According to r²SCAN, Pd7PtGe4Si4 (space group Pm) (remark: doubtful: it includes the strain energy of another functional's geometry) has a formation energy referenced to the Pm phases of Pt2GeSi and Pd2GeSi of -4.781 meV per atom.